compound & symmetry & case & method & result \\
\hline
ordered Ge₁.₅Si₁.₅N₄ & #174 & neutral Si vacancy (VSi), 28 atoms per supercell, pure elements as reference & PBEsol & defect formation enthalpy ΔH_f 11.8 eV \\
B4N2AsP & R3m & (11-20) surface, 5.9 Å film & PBE & average nearest-neighbor distance ⟨d_NN⟩ 1.595 Å; slab thickness d between the centres of the outermost atoms 5.949 Å; min. internuclear distance 1.442 Å \\